First-principles data

Q: What does revPBE give for CuAl2O4 (Fd-3m, No. 227)?
A: The net magnetic moment is 0.14 μB/atom.

Task: estimate the revPBE+D3 result for LuCoC2 (Amm2).
Answer: net magnetic moment 0.00 μB/atom